compound  space group  functional  maximum absolute site-projected moment within Gd spheres [μB]  maximum absolute site-projected moment within Ni spheres [μB]
GdNiB5O10  #14  HSE06  6.87  1.74